Computed values

Calculations on a Sb atom (in BrHOSb; bonded to O and Br, and to O of the surface) of the adsorbed product of the step O-SbBr2* + H2O → O-SbBr(OH)* + HBr (earlier: SbBr3 binds at O-H and loses Br as HBr) on (101) face of alpha-cristobalite SiO$_2$ carrying 4.9 hydroxyls per square nanometre as single silanols (coverage 0.61 per nm²) with PBEsol ΔSCF on r2SCAN+rVV10 geometries (remark: not checked against measurements; the product may have lower forms; less sure, as electrons probably drifted into a level that the hole pulls down) yield an antimony 3d5/2 core-electron binding energy shift (ΔCEBE) from Sb bonded to 3 Br in gaseous SbBr$_3$ of -0.20 eV.
Calculations on a single In adatom at a type-A step edge (square microfacet) of Ag(111) with transition-state theory on RPBE with r2SCAN+rVV10's prefactor (remark: the same calculation in r2SCAN+rVV10 missed its lab check on barriers) yield a periphery-diffusion hopping rate per path along the foot of the step at 25 °C of 6.5e+09 s⁻¹, a periphery-diffusion hopping rate per path along the foot of the step at 100 °C of 2e+10 s⁻¹ and a periphery-diffusion hopping rate per path along the foot of the step at 250 °C of 7.6e+10 s⁻¹.
Calculations on Ge–Si bond scission in aqueous GeH(OH)$_2$-SiH$_3$, a molecular model of SiGe, by H2O with the aid of H$_3$PO$_4$ (3 further explicit waters, etchant at 1 mol/L, direct path with no adduct) with PBE0-D3(BJ)/SMD//B3LYP-D4 (remark: this method missed its lab check; ωB97M-V's barriers for Ge and SiGe are far above those from measured etch rates) yield an activation free energy at 25 °C (largest rise from the reactants or any earlier minimum) of 151.6 kJ mol⁻¹ and a log10 of the reaction rate per bond in 1/s from the Eyring equation at 25 °C with 1 M etchant of -13.8.
Calculations on an O atom (bonded to 4 In; 3.22 Å from the defect) at interstitial H (charge -1; as a hydroxyl; nearest metals Zn at 2.5 Å, In at 2.5 Å, Zn at 2.5 Å, In at 2.9 Å and Zn at 3.1 Å) in amorphous oxide of In and Zn in the atomic ratio 2:1 with LAK on r2SCAN geometries (remark: such values missed their lab check; a learned potential made the glass; it may ionize in a larger cell; metals trap two of the electrons, and in HSE06 such forms are almost never as stable as charge +1) yield a C_Q (e²qQ/h) of ¹⁷O of -2.24 MHz.
With DFT-r2SCAN, we obtain for an O atom (neighbours Ga at 1.82 Å (which has 3 O), Ga at 1.91 Å (4 O), Zn at 1.96 Å (4 O); 2.69 Å from the defect) at an O vacancy with one H 2.2 Å away (charge -1; as H on metal; the missing O was bonded to 3 Ga; the metals nearest to the vacant site are Ga at 1.6 Å, Ga at 1.6 Å, Ga at 2.5 Å, Ga at 3.2 Å and Ga at 3.3 Å) in amorphous InGaZnO_x (In/Ga/Zn molar ratio 1/3/2) (remark: such values missed their lab check; a learned potential made the glass; metals trap two of the electrons, and in HSE06 such forms are almost never as stable as charge +1) a C_Q (e²qQ/h) of ¹⁷O of 3.89 MHz and an EFG asymmetry parameter η of 0.44.
With r2SCAN+rVV10//rev-vdW-DF2, we obtain for MoBr$_2$(ads) → MoBr(ads) + Br(ads) on Si-terminated Mo$_5$Si$_3$(110) (remark: the same calculation in rev-vdW-DF2 missed its lab check) an activation barrier relative to the adsorbed reactant of 1.46 eV.
With HSE06 ΔSCF on r2SCAN+rVV10 geometries, we obtain for a surface O atom (bonded to Hf, and to V of the adsorbate; accepting an H bond from O; level with the adsorbate-free surface's top heavy atom) beside the adsorbed product of the step O-H* + VO(OiPr)3 → O-VO(OiPr)2* + iPrOH on monoclinic HfO$_2$($\bar{1}$11) hydroxylated to 2.3 bridged and 2.3 terminal OH groups/nm² (coverage 0.76 per nm²) (remark: its lab check passed, but had no case like this; the product may have lower forms) an O 1s binding energy (referenced to the vacuum level of the adsorbate-free surface, calibrated to one measured line) of 535.48 eV and an O 1s chemical shift referenced to the substrate's own O 1s line of 0.29 eV.
Calculations on one CO2 molecule in a-GeSe$_2$ (at one cell's bottleneck, centred 2.13 Å from the nearest atom of the undisturbed glass, closest contact O to Se 2.97 Å) with r2SCAN+rVV10 (remark: a learned potential made the glass) yield a site-to-site jump distance across the barrier of 5.5 angstrom, a Δr$_{max}$ of the glass atoms (initial to final state of the jump) of 0.9 angstrom, an E$_m$ of that single hop from its higher-energy site (coarser settings) of 0.07 eV and an energy barrier for that single jump from its lower-energy side at coarser settings of 0.61 eV.
With DFT-r2SCAN, we obtain for substitutional antimony on the zinc site (Sb$_\text{Zn}$) in ZnTe (net spin 1 μB at charge 0 and 0 μB at charge -1) (remark: such values missed their lab check) a lattice relaxation energy in charge state 0, starting from the relaxed structure of charge state -1 of 0.67 eV and a lattice relaxation energy in charge state -1, starting from the relaxed structure of charge state 0 of 0.50 eV.
Calculations on an F atom (in F4W; bonded to W; one of 2 alike) of the adsorbed product of the step WF5* → WF4* + F* (earlier: WF6 dissociates at its bond to F) on pristine ($\bar{1}$11) facet of m-ZrO$_2$ (coverage 0.75 per nm²) with HSE06 ΔSCF on r2SCAN+rVV10 geometries (remark: not checked against measurements; the product may have lower forms) yield an E$_B$(F 1s) − E$_B$(F 1s, F bonded to W in WF$_6$ gas) of -2.79 eV.
Calculations on the reaction HfH(NH2)Cl2* → HfHCl2* + NH2* on Hf/N-terminated HfN(100) with RPBE//rev-vdW-DF2 yield an activation barrier relative to the adsorbed reactant of 1.59 eV.
Calculations on an O atom (bonded to 2 Ga and 1 Zn at 1.82 to 2.02 Å) in amorphous oxide of Ga and Zn in the atomic ratio 1:1 (defect-free, quenched sample 7) with LAK on r2SCAN geometries (remark: such values missed their lab check; a learned potential made the glass) yield a C_Q (e²qQ/h) of ¹⁷O of 4.54 MHz.
Calculations on a Cl atom (bonded to Ta, and to Zn of the surface) of intact adsorbed TaCl5 on a-InGaZnO$_4$ functionalized with OH at 6.9 groups/nm² (coverage 0.86 per nm²) with PBEsol ΔSCF on r2SCAN+rVV10 geometries (remark: not checked against measurements; one small patch, and a learned potential made the glass; the surface is metastable, as it has a lower form; at best metastable, as a reacted form is lower; a bond of the surface opens) yield a core-level Cl 2p3/2 binding-energy shift relative to Cl bonded to Ta in gaseous TaCl$_5$, a mean over 5 such atoms of -2.28 eV.
With r2SCAN+rVV10, we obtain for Hf-substituted wurtzite Al$_{0.75}$Sc$_{0.25}$N (cation-site fraction 6.25%) with compensating cation vacancies (cation-site fraction 2.08%) ((0001) film at -1% biaxial strain, one quasi-random Al32Sc12Hf3N48 cell, uniform polarization reversal through the layered hexagonal structure) a V‡ per cation site of 20.69 Å^3, a c/a (TS) of 1.404 and a calculated E$_g$ (at the transition state) of 2.0 eV.
With r2SCAN+rVV10//rev-vdW-DF2, we obtain for atomic O on acac-precovered Mo(110) (1.7 acac/nm²) (1.75 nm² cell, acac: acetylacetonate) (remark: the same calculation in rev-vdW-DF2 missed its lab check on clean surfaces; the search may have missed a lower arrangement of the layer) a ΔE$_f$ [H$_2$O(g)/H$_2$(g) reference] of -2.03 eV.
Calculations on the band of the symmetric Al-O stretch of OH bonded to two Al (one mode per cell) on Al$_2$O$_3$ (amorphous, surface OH: 7.2 nm⁻²) (1.1 nm² cell) with DFT-PBEsol (remark: one small patch, and a learned potential made the glass) yield a mean bond length ⟨r⟩ of the stretching bonds of 1.846 angstrom.
Calculations on a Ga atom (with a share of the trapped electrons; neighbours O at 1.87, 1.91 and 1.91 Å; nearest metal In at 2.63 Å; 4.28 Å from the defect) at interstitial H (charge -1; as a hydroxyl; nearest metals Ga at 2.4 Å, In at 2.6 Å, Ga at 2.6 Å, Ga at 2.9 Å and In at 3.2 Å) in amorphous oxide of In and Ga in the atomic ratio 1:5 with DFT-r2SCAN (remark: such values missed their lab check; a learned potential made the glass; metals trap two of the electrons, and in HSE06 such forms are almost never as stable as charge +1; includes a lasting rearrangement of the glass) yield a ⁷¹Ga QCC (C_Q) of -23.0 MHz and an EFG asymmetry parameter η of 0.61.
With DFT-HSE06, we obtain for an O atom (bonded to 2 Si at 1.56 to 1.71 Å with an angle of 144°; 2.3 Å from the defect's centre; 4.7 Å into the amorphous SiO2 from the interface at the N face (000-1) of GaN) at an O vacancy (charge +2; 4.1 Å into the amorphous SiO2 from the interface at the N face (000-1) of GaN) in a stack of SiO2 on the polar faces of GaN (remark: one small model of the interface) a ground-state intrinsic atomic orbital (IAO) charge on the oxygen atom of -0.86 e.
With DFT-HSE06, we obtain for C_O-H complex near the a-HfO$_2$/a-InGa$_3$Zn$_2$O$_8$ interface (6.8 Å into the amorphous InGa3Zn2O8 from interface 2) (remark: one site in one model; the defect moves or rebonds away from this site; an unsure charge correction; includes a wider rearrangement of the stack; not checked against measurements) a binding energy of H relative to interstitial H at 4.9 Å into the amorphous InGa$_3$Zn$_2$O$_8$, positive for bound, E$_F$ at the a-InGa$_3$Zn$_2$O$_8$ CBM of -0.10 eV.
With DFT-r2SCAN, we obtain for interstitial-type O defect near the boundary of non-crystalline HfO$_2$ on non-crystalline InGaZn$_4$O$_7$ (0.5 Å into the amorphous InGaZn4O7 from interface 1, bonded to 2 O at charge +2, bonded to 2 Hf + 1 Zn at charge -2) (remark: one site in one model; the defect moves or rebonds away from this site; its depth differs with its charge; the same calculation in HSE06 missed its lab check) an effective correlation energy U for defect charge q = +1 of -0.83 eV and an effective correlation energy U for defect charge q = 0 of 1.30 eV.
Calculations on gaseous AlMe(SMe) (name: (methanethiolato)(methyl)aluminium) with binary-encounter-Bethe (BEB) theory on G0W0 levels//ωB97X-D3(BJ) (remark: not checked against measurements) yield a total electron-impact ionization cross section Q$_{ion}$(8 eV) of 0.0699 Å², a total electron-impact ionization cross section Q$_{ion}$(10 eV) of 0.623 Å², a total electron-impact ionization cross section Q$_{ion}$(12 eV) of 1.70 Å², a total electron-impact ionization cross section Q$_{ion}$(15 eV) of 3.64 Å², a total electron-impact ionization cross section Q$_{ion}$(20 eV) of 7.12 Å² and a total electron-impact ionization cross section Q$_{ion}$(30 eV) of 11.4 Å².
With r2SCAN+rVV10 on rev-vdW-DF2 geometries, we obtain for an ordered monolayer of the carboxylic acid C5H10O2 (R-COOH → RCOO* + H*, R = butyl, H* on a surface anion) on unpassivated (110) face of rutile-structured SnO$_2$ (4.66 molecules per nm², 2 per cell) (remark: this kind of calculation missed its lab check; sensitive to the slab's thickness; such changes were mostly too negative; not every molecule is bonded to the surface; protons moved, so the layer isn't quite the equation's product) a work function shift relative to the uncoated surface, from the vacuum potential step in the absence of band bending of -2.19 eV.
Calculations on polar o-HfO$_2$ co-doped on the cation sublattice with Sc (6.25%) and Mo (3.12%) (stress-free, one quasi-random Hf29Sc2MoO64 cell) with DFT-HSE06 (remark: not checked against measurements) yield a B$_{VRH}$ of 195 GPa and a G$_H$ of 111 GPa.
Calculations on the reaction N-H* + ZnMe2 → N-ZnMe* + CH4 (first ligand exchange) on β-Si$_3$N$_4$(0001) terminated with 6.0 NH$_2$ and 6.0 NH groups per nm² (1.50 nm² cell) with transition-state theory on HSE06-D3(BJ)//r2SCAN+rVV10 with a CCSD(T) cluster correction (remark: r2SCAN+rVV10 missed its lab check on barriers) yield a log10(k/s⁻¹) from the adsorbed state at 300 °C of 0.9 and a log10(k/s⁻¹) from the adsorbed state at 400 °C of 2.6.
Calculations on subsurface O_i in Ir(100) (1.7 O atoms/nm², most stable site 2.15 to 4.3 Å deep) with rev-vdW-DF2 (remark: the real surface reconstructs, unlike this one) yield an O height above the topmost atoms of the clean surface of -2.71 angstrom, a shortest O–Ir distance of 1.96 angstrom and an O Bader charge of -0.85 e.
With RPBE at r2SCAN's lattice, we obtain for substitutional silicon on the gallium site adjacent to substitutional calcium on the gallium site (Si$_\text{Ga}$–Ca$_\text{Ga}$) in monoclinic Ga$_2$O$_3$ (charge 0, at a 6-fold site of Ga and a 4-fold site of Ga, C1 symmetry) an average distance between the defect Si atom and 4 neighboring O atoms of 1.649 angstrom.
With LC-ωPBE-D3(BJ)/SMD//B3LYP-D4, we obtain for the aqueous cleavage of the Nb-O bond of NbO(OH)2-ONbO(OH)2 (a cluster model of Nb2O5) by HF with H3O⁺ (3 further explicit waters, etchant at 1 mol/L, its parts already together, a path on which the metal first binds the new group) (remark: this method missed its lab check; a structure keeps a stray imaginary mode; includes the metal's uptake of water; the metal may hold too few waters; forms with a further bridge, which can be much lower, were left out) a relative Gibbs energy of the pre-reactive complex (25 °C, separated reactants as zero) of -45.3 kJ mol⁻¹.
Calculations on an In atom (bonded to 6 O; 2.89 Å from the defect) at interstitial H (charge -1; as a hydroxyl; nearest metals Ga at 2.4 Å, In at 2.5 Å, In at 2.7 Å, In at 2.9 Å and In at 3.0 Å) in amorphous oxide of In and Ga in the atomic ratio 2:1 with DFT-r2SCAN (remark: such values missed their lab check, which had only other elements; a learned potential made the glass; the structure isn't a minimum in HSE06; it may ionize in a larger cell; metals trap two of the electrons, and in HSE06 such forms are almost never as stable as charge +1) yield a C_Q (e²qQ/h) of ¹¹⁵In of 259 MHz and an EFG asymmetry parameter η of 0.27.
With DFT-HSE06, we obtain for substitutional hafnium on the gallium site (Hf$_\text{Ga}$) in GaP (charge 0, spin 1/2, about D2 symmetry, nucleus: Ga with 4 P at 2.35 to 2.37 Å, 3.92 Å from the atom with the most spin, mean of 4 alike) (remark: the isotropic part lacks core polarization) a ⁶⁹Ga principal hyperfine coupling constant (smallest in magnitude) of 212 MHz, a ⁶⁹Ga principal hyperfine coupling constant (second largest in magnitude) of 212 MHz and a ⁶⁹Ga principal hyperfine coupling constant (largest in magnitude) of 226 MHz.
With DFT-r2SCAN, we obtain for an arsenic monovacancy adjacent to substitutional boron on the gallium site (V$_\text{As}$–B$_\text{Ga}$) in GaAs (charge +3, C3v symmetry, local vibrational mode: the highest of 2, 2-fold degenerate) a mode kinetic energy fraction on the defect B of 0.93, a KE(As)/KE(mode) for As at 2.06 Å from defect B (maximum over 3 such atoms) of 0.02, a fraction of the mode's kinetic energy on an As atom 2.06 Å from the defect's B (2nd largest fraction among 3 such atoms) of 0.02 and a proportion of the vibrational mode's kinetic energy carried by an As neighbour 2.06 Å away from the B of the defect (3rd greatest share of 3 such neighbours) of 0.02.
With DFT-r2SCAN, we obtain for substitutional nitrogen on the oxygen site adjacent to substitutional lanthanum on the zirconium site (N$_\text{O}$–La$_\text{Zr}$) in ordered Hf$_{0.5}$Zr$_{0.5}$O$_2$ [Pc] (polar orthorhombic phase, Hf and Zr in alternate (001) planes, charge 0, on the O site with 2 Zr at 2.04 to 2.16 Å and 1 Hf at 2.13 Å) (remark: such values missed their lab check, which had only other elements; the frozen core may make Hf's shifts 10 to 20% too large) an initial-state ΔBE(Hf 4f) vs. defect-free crystal (single atom at r = 2.7 Å from defect center) of -0.18 eV and an initial-state ΔBE(Hf 4f) vs. defect-free crystal (single atom at r = 5.0 Å from defect center) of 0.32 eV.
Calculations on the aqueous reaction C2H10O3Si3 (SMILES C[Si]1(C)O[SiH2]O[SiH2]O1) + H3PO4 → Si(CH3)2(OP(O)(OH)2)(OSiH2OSiH2OH) (undissociated molecules at 1 mol/L in pure water, no explicit solvent) with r2SCAN-D4/SMD//B3LYP-D4 (remark: checked against only a few measurements) yield a Δ$_r$G(25 °C) of 0.4 kJ mol⁻¹.